| Formula | System | Theory | Remark | Binding energy (positive if bound) relative to interstitial F 7.0 Å into the amorphous InGaZn4O7, Fermi level at the VBM of amorphous InGaZn4O7 [eV] | Binding energy (positive if bound) relative to interstitial F 7.0 Å into the amorphous InGaZn4O7, Fermi level at mid-gap of amorphous InGaZn4O7 [eV] |
|---|---|---|---|---|---|
| near-interfacial V_O defect with one F atom added, a-Al2O3 on a-InGaZn4O7 | in the amorphous InGaZn4O7, 6.4 Å away from interface 1 | HSE06 hybrid DFT | one site in one model; a lower structure may be missing; not checked against measurements | -1.15 | 1.32 |